tetragonal CaGe2 (calcium digermanide) in P4_2/mnm, No. 136 was studied in HSE06 (remark: doubtful: it includes the strain energy of another functional's geometry), where its enthalpy of formation equals 0.12 eV atom⁻¹.
Within mBEEF, trigonal Cl6CuMnRb2 in P-3m1, No. 164 (remark: doubtful: it includes the strain energy of another functional's geometry) is found to have an enthalpy of formation of -1.58 eV atom⁻¹.
Within SG4, monoclinic CS3Sb2Y6 in C2/m, No. 12 is found to have an enthalpy of formation of -1.44 eV atom⁻¹.
Within r²SCAN, TiVCSi in P-3m1 is found to have an enthalpy of formation of -0.75 eV atom⁻¹.